compound, symmetry, case, method, formation energy [eV]
Ag1 La1 Sb2, P4/nmm, "neutral Sb vacancy defect (4-fold site), 32-atom supercell, elemental reference states", DFT-PBEsol, 2.08